DFT results

DFT-r2SCAN run on Ag₂YBS₄ [I4̄2m] finished: V/N = 18.9 A^3/atom